Calculated properties

YTaRh2 (space group P4/mmm) by DFT (r2SCAN) -> absorption cross section per unit volume of a small sphere in water from 400 to 700 nm 14 μm²/μm³, absorption cross section per unit volume of a small sphere in water from 700 to 1350 nm 5.7 μm²/μm³
Al$_2$MnNi$_9$ (space group P4/mmm) by DFT (r2SCAN) -> absorption cross section per unit volume of a small sphere in water from 400 to 700 nm 15 μm²/μm³, absorption cross section per unit volume of a small sphere in water from 700 to 1350 nm 4.2 μm²/μm³
BaMg2Ag (space group Cmcm) by DFT (r2SCAN) -> absorption cross section per unit volume of a small sphere in water from 400 to 700 nm 21 μm²/μm³, absorption cross section per unit volume of a small sphere in water from 700 to 1350 nm 6.8 μm²/μm³
Pd8Si2Se (space group C2/m) by DFT (r2SCAN) -> absorption cross section per unit volume of a small sphere in water from 400 to 700 nm 18 μm²/μm³, absorption cross section per unit volume of a small sphere in water from 700 to 1350 nm 5.8 μm²/μm³
CSeZr$_2$ (space group R3m) by DFT (r2SCAN) -> absorption cross section per unit volume of a small sphere in water from 400 to 700 nm 14 μm²/μm³, absorption cross section per unit volume of a small sphere in water from 700 to 1350 nm 6.0 μm²/μm³
Ir$_4$Mg$_3$W (space group P4/mmm) by DFT (r2SCAN) -> absorption cross section per unit volume of a small sphere in water from 400 to 700 nm 9.7 μm²/μm³, absorption cross section per unit volume of a small sphere in water from 700 to 1350 nm 4.4 μm²/μm³
Bi$_4$Zr (space group I$\bar{4}$2m) by r²SCAN+rVV10 -> absorption cross section per unit volume of a small sphere in water from 400 to 700 nm 12 μm²/μm³, absorption cross section per unit volume of a small sphere in water from 700 to 1350 nm 3.8 μm²/μm³
Bi$_2$IrMg$_6$ (space group P$\bar{6}$2m) by DFT (r2SCAN) -> absorption cross section per unit volume of a small sphere in water from 400 to 700 nm 16 μm²/μm³, absorption cross section per unit volume of a small sphere in water from 700 to 1350 nm 8.7 μm²/μm³
C$_3$CuTi$_4$ (space group P6$_3$/mmc) by DFT (r2SCAN) -> absorption cross section per unit volume of a small sphere in water from 400 to 700 nm 14 μm²/μm³, absorption cross section per unit volume of a small sphere in water from 700 to 1350 nm 5.4 μm²/μm³
GdZn (space group Pm-3m) by DFT (r2SCAN) -> absorption cross section per unit volume of a small sphere in water from 400 to 700 nm 19 μm²/μm³, absorption cross section per unit volume of a small sphere in water from 700 to 1350 nm 6.2 μm²/μm³
Ba$_2$PdSn$_4$Zn$_3$ (space group P$\bar{4}$m2) by DFT (r2SCAN) -> absorption cross section per unit volume of a small sphere in water from 400 to 700 nm 17 μm²/μm³, absorption cross section per unit volume of a small sphere in water from 700 to 1350 nm 7.3 μm²/μm³
CuFe$_3$Ti$_4$ (space group P4/mmm) by DFT (r2SCAN) -> absorption cross section per unit volume of a small sphere in water from 400 to 700 nm 11 μm²/μm³, absorption cross section per unit volume of a small sphere in water from 700 to 1350 nm 5.3 μm²/μm³
Al$_{16}$Mg$_6$Pd$_7$ (space group Fm$\bar{3}$m) by DFT (r2SCAN) -> absorption cross section per unit volume of a small sphere in water from 400 to 700 nm 14 μm²/μm³, absorption cross section per unit volume of a small sphere in water from 700 to 1350 nm 3.4 μm²/μm³
Ba2SnSbO6 (space group Fm-3m) by DFT (r2SCAN) -> absorption cross section per unit volume of a small sphere in water from 400 to 700 nm 4.5 μm²/μm³, absorption cross section per unit volume of a small sphere in water from 700 to 1350 nm 40 μm²/μm³
Cu2AgGa (space group Pmmn) by DFT (r2SCAN) -> absorption cross section per unit volume of a small sphere in water from 400 to 700 nm 24 μm²/μm³, absorption cross section per unit volume of a small sphere in water from 700 to 1350 nm 1.8 μm²/μm³
Au$_3$GaSb (space group P2$_1$/m) by DFT (r2SCAN) -> absorption cross section per unit volume of a small sphere in water from 400 to 700 nm 20 μm²/μm³, absorption cross section per unit volume of a small sphere in water from 700 to 1350 nm 4.3 μm²/μm³
AuBa$_2$Ga (space group R3m) by r²SCAN+rVV10 -> absorption cross section per unit volume of a small sphere in water from 400 to 700 nm 43 μm²/μm³, absorption cross section per unit volume of a small sphere in water from 700 to 1350 nm 7.2 μm²/μm³
Ag$_2$Pd$_3$Y$_3$ (space group P6$_3$/mcm) by DFT (r2SCAN) -> absorption cross section per unit volume of a small sphere in water from 400 to 700 nm 26 μm²/μm³, absorption cross section per unit volume of a small sphere in water from 700 to 1350 nm 4.9 μm²/μm³
Na6TlSb4 (space group C2/c) by r²SCAN+rVV10 -> absorption cross section per unit volume of a small sphere in water from 400 to 700 nm 18 μm²/μm³, absorption cross section per unit volume of a small sphere in water from 700 to 1350 nm 5.9 μm²/μm³
NSc$_2$ (space group R$\bar{3}$m) by DFT (r2SCAN) -> absorption cross section per unit volume of a small sphere in water from 400 to 700 nm 24 μm²/μm³, absorption cross section per unit volume of a small sphere in water from 700 to 1350 nm 9.2 μm²/μm³
Al$_7$Sc (space group Fm$\bar{3}$m) by DFT (r2SCAN) -> absorption cross section per unit volume of a small sphere in water from 400 to 700 nm 7.9 μm²/μm³, absorption cross section per unit volume of a small sphere in water from 700 to 1350 nm 2.3 μm²/μm³
CaMg$_8$Zn$_4$ (space group I4/mmm) by DFT (r2SCAN) -> absorption cross section per unit volume of a small sphere in water from 400 to 700 nm 9.2 μm²/μm³, absorption cross section per unit volume of a small sphere in water from 700 to 1350 nm 2.4 μm²/μm³
AsSc$_2$Te (space group P6$_3$/mmc) by DFT (r2SCAN) -> absorption cross section per unit volume of a small sphere in water from 400 to 700 nm 13 μm²/μm³, absorption cross section per unit volume of a small sphere in water from 700 to 1350 nm 7.5 μm²/μm³
CoPd (space group R$\bar{3}$m) by DFT (r2SCAN) -> absorption cross section per unit volume of a small sphere in water from 400 to 700 nm 13 μm²/μm³, absorption cross section per unit volume of a small sphere in water from 700 to 1350 nm 3.4 μm²/μm³
CuMgPd$_2$ (space group Fm$\bar{3}$m) by DFT (r2SCAN) -> absorption cross section per unit volume of a small sphere in water from 400 to 700 nm 22 μm²/μm³, absorption cross section per unit volume of a small sphere in water from 700 to 1350 nm 4.7 μm²/μm³
GaIr$_2$Zn$_6$ (space group C2/m) by DFT (r2SCAN) -> absorption cross section per unit volume of a small sphere in water from 400 to 700 nm 15 μm²/μm³, absorption cross section per unit volume of a small sphere in water from 700 to 1350 nm 6.2 μm²/μm³
FeCo2NiN (space group P4/mmm) by DFT (r2SCAN) -> absorption cross section per unit volume of a small sphere in water from 400 to 700 nm 15 μm²/μm³, absorption cross section per unit volume of a small sphere in water from 700 to 1350 nm 5.3 μm²/μm³
Y6Rh5Cu (space group Cmmm) by DFT (r2SCAN) -> absorption cross section per unit volume of a small sphere in water from 400 to 700 nm 24 μm²/μm³, absorption cross section per unit volume of a small sphere in water from 700 to 1350 nm 6.2 μm²/μm³
Au$_2$CaZn$_4$ (space group P4$_2$/mnm) by DFT (r2SCAN) -> absorption cross section per unit volume of a small sphere in water from 400 to 700 nm 14 μm²/μm³, absorption cross section per unit volume of a small sphere in water from 700 to 1350 nm 4.4 μm²/μm³
HfVMn4 (space group R3m) by DFT (r2SCAN) -> absorption cross section per unit volume of a small sphere in water from 400 to 700 nm 12 μm²/μm³, absorption cross section per unit volume of a small sphere in water from 700 to 1350 nm 4.4 μm²/μm³
CoMnTi$_2$ (space group P4/mmm) by DFT (r2SCAN) -> absorption cross section per unit volume of a small sphere in water from 400 to 700 nm 8.0 μm²/μm³, absorption cross section per unit volume of a small sphere in water from 700 to 1350 nm 3.4 μm²/μm³
Ag2In8Ga3 (space group Cmmm) by DFT (r2SCAN) -> absorption cross section per unit volume of a small sphere in water from 400 to 700 nm 6.0 μm²/μm³, absorption cross section per unit volume of a small sphere in water from 700 to 1350 nm 1.5 μm²/μm³